Compound  Space group  System  Functional  Remark  Result  measured
rhombohedral ordered Sn0.6Si0.4  R3m  -0.8% uniaxial strain along [11-20]  N12  -  total energy per atom referenced to zero strain 0.374 meV per atom; uniaxial normal stress (compression negative) -0.583 GPa  -
C20H14N2S6  P21/c  -  DD-RSH-CAM  -  calculated band gap 2.5 eV  -
tetragonal Sr2NiO3I  P4/nmm  -  PBEsol+DMFT  -  largest screened d-shell local moment in the paramagnetic phase 1.217 Bohr magnetons; maximum equal-time d-shell moment 1.548 Bohr magnetons; quasiparticle mass enhancement factor m*/mb 2.890  -
Ne  Fm-3m  at 4 GPa  G0W0+BSE  -  lowest direct exciton binding energy 3.471 eV; energy of the first bright exciton 17.32 eV; index of refraction at 589 nm (excitons included) 1.164  Ne (solid, Fm-3m) at ambient pressure: exciton binding energy 4.12 eV (n=1 bulk exciton, J=1/2, gap minus n=1 energy)
Mn3Se4  Fd-3m  -  GGA-PBEsol  not the ground state  formation enthalpy -0.3 eV atom⁻¹  -
CrNi6Sn  P4/mmm  -  LDA  -  net spin moment 0.2 μ_B/atom  -
MgCd3Te4  P-4m2  -  PET-OMat-S (machine-learned potential)  -  bulk modulus K 35 GPa  -
orthorhombic ordered CrTa0.5Nb0.5C2  Imma  Imma order with 62% unlike pairs  optPBE-vdW  not the ground state  net spin moment 0.5 μ_B/atom  -